Calculated properties

Q: What does HSE06 hybrid DFT give for AlB2-type ScZn2 ((0001)-plane biaxial strain: -3%, cell clamped out of plane)?
A: The near-Fermi-level density of states (DOS, window half-width ≈ 0.2 eV) is 0.457 states/eV per atom, the Fermi-surface average of vF is 6.418 10⁵ m/s, the energy difference ΔE with respect to the unstrained lattice is 24.61 meV atom⁻¹ and the half-trace of the in-plane stress tensor (compression negative) is -8.030 GPa.

Task: estimate the r2SCAN meta-GGA result for W2Nb3C5 [P-6m2] (same cell size and shape as W2Mo3C5).
Answer: near-Fermi-level density of states (DOS, window half-width ≈ 0.2 eV) 0.459 states/eV per atom

Q: What does mBEEF give for SrCuGe [P-6m2]?
A: The near-Fermi-level density of states (DOS, window half-width ≈ 0.2 eV) is 0.517 states/eV per atom and the Fermi-surface average of vF is 5.606 10⁵ m/s.

Task: estimate the HSE06 hybrid DFT result for CoMg [Pm-3m].
Answer: near-Fermi-level density of states (DOS, window half-width ≈ 0.2 eV) 0.338 states/eV per atom, spin polarization near the Fermi level -20.33 % and highest spin moment of any atom 1.962 μB